DFT results

With r²SCAN, we obtain for S substituting for Al at the coincidence interface of Al3Sc(111) with O-terminated α-quartz SiO2(0001) (one solute atom per 0.87 nm², matched at 3:4 surface cells, rotated by 30°, SiO2 strained by 1.7% and 1.7%) (remark: not checked against measurements; an idealized interface, with no sites tried inside the SiO2; the partner has distorted; a lower structure may exist) a segregation energy at the most stable site, relative to a substitutional site in bulk Al3Sc (negative = favorable segregation) of -3.04 eV.

Calculations on Si_Sc substitutional defect at the coincidence-site interface of Al3Sc(111) and TiN(111), the latter N-terminated (one solute atom per 0.87 nm², matched at 1:4 surface cells, rotated by 0°, TiN strained by -3.4% and -3.4%) with RPBE (remark: not checked against measurements; an idealized interface, with no sites tried inside the TiN) yield a segregation energy at the most stable site, relative to a substitutional site in bulk Al3Sc (negative = favorable segregation) of -0.67 eV.

Calculations on P in place of Sc at the Σ11 (113)[1-10] symmetric tilt boundary of an L1_2 Al3Sc bicrystal (substituting for Sc 1.3 Å from the boundary plane, one solute atom per 1.11 nm²) with r²SCAN (remark: not checked against measurements; the solute relaxes over 1 Å off that site) yield a ΔE_seg from a substitutional site in bulk Al3Sc (negative = attractive) of -1.54 eV.

With RPBE, we obtain for Al substituting for Sc at the coincidence interface of Al3Sc(111) with Ru(0001) (one antisite atom per 0.87 nm², matched at 3:13 surface cells, rotated by 16.1°, Ru strained by 2.7% and 2.7%) (remark: not checked against measurements; an idealized interface, with no sites tried inside the Ru) a segregation energy at the most stable site, relative to a substitutional site in bulk Al3Sc (negative = favorable segregation) of -1.22 eV.

Calculations on P substituting for Sc at the coincidence interface of Al3Sc(111) with N-terminated WC-type TaN(0001) (substituting on the most compressed Sc site, one solute atom per 0.87 nm², matched at 1:4 surface cells, rotated by 0°, TaN strained by -1.6% and -1.6%) with r²SCAN (remark: not checked against measurements; an idealized interface, with no sites tried inside the TaN) yield a ΔE_seg from a substitutional site in bulk Al3Sc (negative = attractive) of -0.14 eV.

With r2SCAN+rVV10, we obtain for Si substituting for Al at the coincidence interface of Al3Sc(111) with two sheets of graphene (one solute atom per 0.87 nm², matched at 3:16 surface cells, rotated by 30°, graphene strained by 1.8% and 1.8%) (remark: not checked against measurements; an idealized interface, with no sites tried inside the graphene) a segregation energy at the most stable site, relative to a substitutional site in bulk Al3Sc (negative = favorable segregation) of -0.55 eV.